Relaxed structures from a DFT study of Mo((CH3)3CN)2Cl2 adsorbed on Mo(110) precovered with 9.1 CO per nm²

They can include metastable forms and reference structures, such as a clean host or a free molecule. Learned potentials proposed many of the starting structures, and made any amorphous part.

A slab (C24Cl2H18Mo101N2O16), relaxed in rev-vdW-DF2 with the first 50 atoms held:
163
Lattice="13.6343 0 0 -4.5448 12.8545 0 0 0 30" pbc="T T F"
Mo 0 0 6
Mo 2.727 0 6
Mo 5.454 0 6
Mo 8.181 0 6
Mo 10.907 0 6
Mo -0.909 2.571 6
Mo 1.818 2.571 6
Mo 4.545 2.571 6
Mo 7.272 2.571 6
Mo 9.998 2.571 6
Mo -1.818 5.142 6
Mo 0.909 5.142 6
Mo 3.636 5.142 6
Mo 6.363 5.142 6
Mo 9.089 5.142 6
Mo -2.727 7.713 6
Mo 0 7.713 6
Mo 2.727 7.713 6
Mo 5.454 7.713 6
Mo 8.181 7.713 6
Mo -3.636 10.284 6
Mo -0.909 10.284 6
Mo 1.818 10.284 6
Mo 4.545 10.284 6
Mo 7.272 10.284 6
Mo 0.909 1.286 8.226
Mo 3.636 1.286 8.226
Mo 6.363 1.286 8.226
Mo 9.089 1.286 8.226
Mo 11.816 1.286 8.226
Mo 0 3.856 8.226
Mo 2.727 3.856 8.226
Mo 5.454 3.856 8.226
Mo 8.181 3.856 8.226
Mo 10.907 3.856 8.226
Mo -0.909 6.427 8.226
Mo 1.818 6.427 8.226
Mo 4.545 6.427 8.226
Mo 7.272 6.427 8.226
Mo 9.999 6.427 8.226
Mo -1.818 8.998 8.226
Mo 0.909 8.998 8.226
Mo 3.636 8.998 8.226
Mo 6.363 8.998 8.226
Mo 9.089 8.998 8.226
Mo -2.727 11.569 8.226
Mo 0 11.569 8.226
Mo 2.727 11.569 8.226
Mo 5.454 11.569 8.226
Mo 8.181 11.569 8.226
Mo 2.735 0.018 10.45
Mo 13.626 0.003 10.426
Mo -0.912 2.575 10.43
Mo 1.809 2.574 10.416
Mo 4.534 2.58 10.447
Mo -1.821 5.148 10.43
Mo 0.904 5.148 10.449
Mo 3.639 5.134 10.411
Mo 9.088 5.138 10.447
Mo -0.016 7.737 10.443
Mo 2.712 7.681 10.435
Mo 5.455 7.714 10.427
Mo 8.18 7.717 10.438
Mo 10.902 7.713 10.447
Mo 7.261 10.294 10.429
Mo 9.99 10.285 10.433
Mo 8.179 0.01 10.473
Mo 10.879 0.023 10.452
Mo 7.316 2.57 10.451
Mo 10.001 2.565 10.452
Mo 6.351 5.135 10.457
Mo -0.905 10.292 10.459
Mo 1.819 10.255 10.485
Mo 4.515 10.294 10.466
Mo 0.933 12.814 10.466
Mo 0.915 1.27 12.649
Mo 3.63 1.296 12.6
Mo 6.405 1.312 12.574
Mo 2.73 3.835 12.649
Mo 8.188 3.773 12.61
Mo 5.426 3.859 12.581
Mo 1.824 6.465 12.557
Mo 6.381 8.962 12.644
Mo -2.739 11.56 12.646
Mo 0.02 11.6 12.621
Mo 5.438 11.601 12.62
Mo 8.156 11.565 12.65
Mo 11.815 1.278 12.668
Mo 10.9 3.834 12.661
Mo 0.027 3.862 12.659
Mo -0.872 6.43 12.684
Mo 4.52 6.416 12.694
Mo 7.267 6.415 12.668
Mo 9.993 6.383 12.682
Mo -1.83 8.988 12.668
Mo 0.945 9.05 12.654
Mo 3.709 9.04 12.679
Mo 9.069 8.987 12.669
Mo 2.681 11.544 12.905
Mo 9.143 1.26 13.096
C 4.771 10.065 14.052
C 0.137 5.837 14.345
C 3.353 6.9 14.312
C 1.649 0.544 14.397
C 12.478 0.551 14.432
C 11.674 3.137 14.402
C 0.853 3.174 14.394
C 10.881 5.727 14.396
C 8.172 5.822 14.374
C 5.505 5.878 14.408
C -1.221 8.164 14.417
C -1.933 10.819 14.352
C 3.542 3.522 14.47
C 9.701 8.315 14.478
C 8.715 10.85 14.473
Cl 6.657 3.038 14.603
C 6.872 8.475 14.557
H 1.956 8.89 14.56
Cl 4.636 0.465 14.762
Mo 7.21 0.481 14.818
O 5.327 10.905 14.782
N 2.484 11.43 14.919
H 0.391 9.793 14.967
N 8.978 1.219 15.096
O 3.052 7.003 15.445
C 1.322 9.361 15.361
O 1.844 0.426 15.543
O 0.991 3.044 15.547
O 11.909 3.068 15.546
O 8.334 5.628 15.517
O 11.084 5.631 15.543
O 0.464 5.754 15.467
O -1.693 10.727 15.499
O 12.703 0.434 15.57
O 3.811 3.415 15.598
O 5.642 5.694 15.555
O -1.122 8.015 15.572
O 9.812 8.157 15.625
O 8.841 10.718 15.623
O 6.944 8.352 15.707
C 2.116 10.484 16.003
H 9.788 3.592 16.138
H 1.066 8.553 16.057
H 3.937 9.243 16.12
C 9.146 1.537 16.565
H 0.287 11.57 16.607
C 3.348 9.924 16.741
C 9.15 3.045 16.83
H 8.14 3.471 16.782
H 5.923 12.67 16.808
H 11.293 1.394 16.927
H 6.934 1.296 16.951
H 4.011 10.727 17.09
C 1.179 11.122 17.057
C 10.377 0.852 17.162
C 7.931 0.941 17.311
H 3.433 12.7 17.342
H 2.996 9.355 17.614
H 0.834 10.327 17.734
H 1.692 11.87 17.671
H 9.537 3.223 17.846
H 10.265 0.839 18.258
H 7.947 1.294 18.353

A slab (C24Cl2H18Mo101N2O16), relaxed in rev-vdW-DF2 with the first 50 atoms held:
163
Lattice="13.6343 0 0 -4.5448 12.8545 0 0 0 30" pbc="T T F"
Mo 0 0 6
Mo 2.727 0 6
Mo 5.454 0 6
Mo 8.181 0 6
Mo 10.907 0 6
Mo -0.909 2.571 6
Mo 1.818 2.571 6
Mo 4.545 2.571 6
Mo 7.272 2.571 6
Mo 9.998 2.571 6
Mo -1.818 5.142 6
Mo 0.909 5.142 6
Mo 3.636 5.142 6
Mo 6.363 5.142 6
Mo 9.089 5.142 6
Mo -2.727 7.713 6
Mo 0 7.713 6
Mo 2.727 7.713 6
Mo 5.454 7.713 6
Mo 8.181 7.713 6
Mo -3.636 10.284 6
Mo -0.909 10.284 6
Mo 1.818 10.284 6
Mo 4.545 10.284 6
Mo 7.272 10.284 6
Mo 0.909 1.286 8.226
Mo 3.636 1.286 8.226
Mo 6.363 1.286 8.226
Mo 9.089 1.286 8.226
Mo 11.816 1.286 8.226
Mo 0 3.856 8.226
Mo 2.727 3.856 8.226
Mo 5.454 3.856 8.226
Mo 8.181 3.856 8.226
Mo 10.907 3.856 8.226
Mo -0.909 6.427 8.226
Mo 1.818 6.427 8.226
Mo 4.545 6.427 8.226
Mo 7.272 6.427 8.226
Mo 9.999 6.427 8.226
Mo -1.818 8.998 8.226
Mo 0.909 8.998 8.226
Mo 3.636 8.998 8.226
Mo 6.363 8.998 8.226
Mo 9.089 8.998 8.226
Mo -2.727 11.569 8.226
Mo 0 11.569 8.226
Mo 2.727 11.569 8.226
Mo 5.454 11.569 8.226
Mo 8.181 11.569 8.226
Mo 13.615 0.013 10.445
Mo -0.91 2.577 10.43
Mo 1.813 2.574 10.432
Mo 3.633 5.149 10.423
Mo -1.793 5.185 10.39
Mo 0.915 5.152 10.413
Mo 0.005 7.744 10.449
Mo 2.742 7.707 10.446
Mo 5.465 7.693 10.423
Mo 8.168 7.719 10.44
Mo 10.892 7.742 10.439
Mo 4.499 10.248 10.442
Mo -0.918 10.309 10.449
Mo 7.267 10.291 10.415
Mo 9.98 10.302 10.44
Mo 2.722 0.031 10.463
Mo 10.864 0.025 10.451
Mo 7.312 2.543 10.466
Mo 4.547 2.567 10.473
Mo 10.002 2.587 10.475
Mo 6.379 5.105 10.472
Mo 9.099 5.146 10.457
Mo 1.798 10.259 10.455
Mo 0.929 12.807 10.485
Mo 3.629 12.85 10.467
Mo 11.045 3.979 12.55
Mo 3.612 1.289 12.641
Mo 6.415 1.289 12.616
Mo 5.43 3.874 12.576
Mo 3.655 8.928 12.604
Mo 0.898 9.016 12.601
Mo 5.454 11.495 12.595
Mo -0.018 11.617 12.628
Mo 0.867 1.292 12.675
Mo 11.752 1.319 12.689
Mo 8.246 3.705 12.695
Mo 2.714 3.839 12.655
Mo -0.001 3.873 12.663
Mo 1.822 6.433 12.652
Mo 4.545 6.408 12.674
Mo 7.281 6.41 12.668
Mo -0.877 6.456 12.67
Mo 10.011 6.482 12.652
Mo -1.834 9.021 12.658
Mo 6.32 8.96 12.651
Mo 9.03 9.017 12.673
Mo -2.76 11.573 12.661
Mo 8.141 11.576 12.678
Mo 2.679 11.384 12.839
Mo 8.88 0.795 13.471
C 10.03 2.414 13.553
O 9.819 3.54 14.219
C 8.123 5.823 14.401
C 0.07 5.928 14.398
C 10.916 5.869 14.373
C 2.729 6.208 14.45
C -1.318 8.248 14.445
C -1.921 10.886 14.37
C 1.507 0.654 14.483
Cl 6.603 2.995 14.539
C 0.425 3.233 14.547
C 3.388 3.347 14.492
C 5.364 5.902 14.454
C 9.571 8.376 14.524
C 8.864 11.056 14.503
C 5.961 11.291 14.529
C 12.257 0.895 14.597
H 1.537 8.504 14.577
C 6.721 8.474 14.583
N 2.553 11.012 14.819
Mo 6.914 0.056 14.946
Cl 4.514 0.383 14.912
H 4.031 8.768 14.993
N 8.614 0.834 15.434
H 0.383 9.717 15.379
O 8.306 5.592 15.532
O 11.091 5.589 15.491
C 1.28 9.104 15.501
O -1.659 10.8 15.514
O 1.679 0.517 15.628
O 3.627 3.209 15.624
O 5.541 5.704 15.591
O 0.206 5.835 15.557
O 2.856 6.165 15.613
O -1.263 8.09 15.6
O 12.393 0.798 15.745
O 0.518 3.095 15.696
O 9.667 8.215 15.67
O 6.808 8.331 15.731
O 9.026 10.964 15.653
O 6.159 11.192 15.671
C 2.446 9.989 15.874
C 3.733 9.182 15.986
H 1.079 8.322 16.247
H 4.569 9.786 16.348
H 10.584 2.586 16.45
H 9.02 3.45 16.462
H 3.593 8.316 16.648
C 8.862 1.296 16.841
C 9.594 2.637 16.918
H 6.917 2.305 17.115
H 10.709 0.196 17.237
C 2.108 10.636 17.227
H 1.165 11.206 17.167
H 6.858 0.535 17.426
C 7.479 1.45 17.513
C 9.684 0.252 17.612
H 2.92 11.29 17.568
H 4.701 12.103 17.553
H 9.742 2.885 17.981
H 1.97 9.856 17.989
H 7.603 1.609 18.594
H 9.719 0.553 18.669

A slab (C16Mo100O16), relaxed in rev-vdW-DF2 with the first 50 atoms held:
132
Lattice="13.6343 0 0 -4.5448 12.8545 0 0 0 30" pbc="T T F"
Mo 0 0 6
Mo 2.727 0 6
Mo 5.454 0 6
Mo 8.181 0 6
Mo 10.907 0 6
Mo -0.909 2.571 6
Mo 1.818 2.571 6
Mo 4.545 2.571 6
Mo 7.272 2.571 6
Mo 9.998 2.571 6
Mo -1.818 5.142 6
Mo 0.909 5.142 6
Mo 3.636 5.142 6
Mo 6.363 5.142 6
Mo 9.089 5.142 6
Mo -2.727 7.713 6
Mo 0 7.713 6
Mo 2.727 7.713 6
Mo 5.454 7.713 6
Mo 8.181 7.713 6
Mo -3.636 10.284 6
Mo -0.909 10.284 6
Mo 1.818 10.284 6
Mo 4.545 10.284 6
Mo 7.272 10.284 6
Mo 0.909 1.286 8.226
Mo 3.636 1.286 8.226
Mo 6.363 1.286 8.226
Mo 9.089 1.286 8.226
Mo 11.816 1.286 8.226
Mo 0 3.856 8.226
Mo 2.727 3.856 8.226
Mo 5.454 3.856 8.226
Mo 8.181 3.856 8.226
Mo 10.907 3.856 8.226
Mo -0.909 6.427 8.226
Mo 1.818 6.427 8.226
Mo 4.545 6.427 8.226
Mo 7.272 6.427 8.226
Mo 9.999 6.427 8.226
Mo -1.818 8.998 8.226
Mo 0.909 8.998 8.226
Mo 3.636 8.998 8.226
Mo 6.363 8.998 8.226
Mo 9.089 8.998 8.226
Mo -2.727 11.569 8.226
Mo 0 11.569 8.226
Mo 2.727 11.569 8.226
Mo 5.454 11.569 8.226
Mo 8.181 11.569 8.226
Mo 10.908 0.005 10.436
Mo 10.003 2.577 10.445
Mo 0.898 5.134 10.406
Mo 3.627 5.138 10.446
Mo -1.812 5.17 10.42
Mo 2.752 7.694 10.45
Mo 5.457 7.7 10.433
Mo 10.892 7.733 10.448
Mo 4.566 10.256 10.42
Mo 7.276 10.293 10.435
Mo 3.605 12.782 10.391
Mo 0.898 12.852 10.446
Mo 2.705 0.032 10.462
Mo 13.612 0.016 10.459
Mo 1.792 2.587 10.454
Mo 4.544 2.578 10.476
Mo 7.285 2.554 10.461
Mo 12.707 2.572 10.454
Mo 6.365 5.123 10.483
Mo 9.075 5.128 10.494
Mo 0.008 7.737 10.459
Mo 8.173 7.715 10.451
Mo -0.919 10.312 10.453
Mo 1.823 10.253 10.463
Mo 9.982 10.296 10.459
Mo 8.953 1.145 12.536
Mo 3.678 1.301 12.579
Mo 6.369 1.265 12.597
Mo 5.526 3.823 12.599
Mo 10.981 3.929 12.598
Mo 0.917 9.023 12.579
Mo 2.698 11.549 12.562
Mo 0.022 11.576 12.584
Mo 0.869 1.306 12.692
Mo 8.245 3.843 12.737
Mo 0.013 3.897 12.69
Mo 2.732 3.859 12.668
Mo -0.873 6.435 12.686
Mo 4.563 6.392 12.7
Mo 7.273 6.427 12.7
Mo 1.882 6.499 12.671
Mo 10.02 6.502 12.676
Mo -1.798 9.037 12.688
Mo 3.668 9 12.658
Mo 6.325 8.995 12.657
Mo 9.069 9.046 12.705
Mo 5.429 11.514 12.661
Mo -2.719 11.621 12.688
Mo 8.131 11.582 12.694
Mo 11.736 1.333 12.773
C 9.994 2.374 13.763
C 2.694 7.631 14.108
C 3.766 3.199 14.287
C -0.768 8.51 14.35
C -1.657 11.085 14.334
C 1.747 0.708 14.419
O 9.705 3.458 14.422
C 0.123 5.894 14.386
C 10.934 5.922 14.41
C 0.722 3.259 14.493
C 8.025 5.878 14.502
C 9.809 8.495 14.518
C 4.505 11.793 14.46
C 5.122 5.932 14.598
C 8.757 11.109 14.574
C 12.298 0.972 14.694
C 6.606 8.759 14.674
O 3.116 8.521 14.852
O 4.186 2.905 15.347
O -0.319 8.481 15.432
O -1.192 11.073 15.412
O 2.074 0.637 15.538
O 11.142 5.685 15.531
O 0.405 5.836 15.518
O 4.068 11.892 15.536
O 0.914 3.142 15.634
O 8.225 5.676 15.632
O 5.257 5.739 15.732
O 10.013 8.371 15.658
O 8.953 11.019 15.715
O 12.461 0.904 15.835
O 6.692 8.68 15.822
